orthorhombic ZnGa₂O₄ (Imma), neutral V_Zn, 28-atom cell by HSE => net spin moment of the cell 2 μB
trigonal Li₂SrSe₂ (P3̄m1), neutral V_Sr, 30-atom cell by GGA-PBEsol (remark: doubtful: the moment doesn't fit the electron count, so bands are partly filled on this k-mesh) => net spin moment of the cell 0.530 μB, largest spin moment on one atom 0.042 μB
Ti4Co3Pd (R-3m), neutral Pd vacancy, 32-atom cell by GGA-PBEsol (remark: doubtful) => net spin moment of the cell 4.354 μB
orthorhombic Hf₂WIrO₈ (Cmmm), neutral Bᵢ, 24-atom cell by HSE (remark: doubtful) => net spin moment of the cell 1 μB, largest spin moment on one atom 0.242 μB
HfTi2O6 (P1), neutral Li interstitial, 36-atom cell by GGA-PBEsol => net spin moment of the cell 1 μB, largest spin moment on one atom 0.241 μB
tetragonal Cs₂ScCl₅ (P4/mmm), Hf_Sc, 1 in 4 by TM => net spin moment of the cell 1 μB, largest spin moment on one atom 0.350 μB
Al6As5Sb (C222), neutral As vacancy (site 2 of 3), 24-atom cell by r²SCAN (remark: doubtful: the moment doesn't fit the electron count, so bands are partly filled on this k-mesh) => net spin moment of the cell 0.778 μB, largest spin moment on one atom 0.087 μB
trigonal ScIn₂Ga₃N₆ (P3m1), Pb_Ga (site 2 of 3), 16.7% Pb by TASK (remark: doubtful) => net spin moment of the cell 0.020 μB, largest spin moment on one atom 0.008 μB
LiH2SeI (Pmma), Sb substituting for Se, 1 in 8 by r²SCAN => net spin moment of the cell 1 μB, largest spin moment on one atom 0.365 μB
orthorhombic SiO₂ (Pnnm), N_O (site 1 of 3), 3.12% N by LDA => net spin moment of the cell 1 μB, largest spin moment on one atom 0.281 μB
hexagonal RuI₃ (P6₃/mcm), Co_Ru, 1 in 6 by HSE => net spin moment of the cell 0.997 μB, largest spin moment on one atom 0.836 μB
zinc-blende CdTe, Ru_Cd, 1 in 16 by HSE => net spin moment of the cell 2 μB, largest spin moment on one atom 1.444 μB
trigonal K₂PbSnAs₂ (P3m1), neutral As_Sn, 24-atom cell by WC (remark: doubtful) => net spin moment of the cell 0.086 μB, largest spin moment on one atom 0.011 μB
hexagonal Y₃CuSnS₇ (P6₃), Bi_S (site 1 of 3), 1 in 14 by r2SCAN+D3(BJ)-ATM => net spin moment of the cell 1 μB, largest spin moment on one atom 0.275 μB
scheelite-type CaSeO₄, neutral V_Se, 24-atom cell by rev-vdW-DF2 => net spin moment of the cell 2 μB, largest spin moment on one atom 0.461 μB
trigonal Ca₂TeCl₂ (P3̄m1), Sb_Te, 1 in 6 by PBEsol+SOC (remark: doubtful: the moment doesn't fit the electron count, so bands are partly filled on this k-mesh) => net spin moment of the cell 0.666 μB, largest spin moment on one atom 0.169 μB, largest orbital moment on one atom, in size 0.037 μB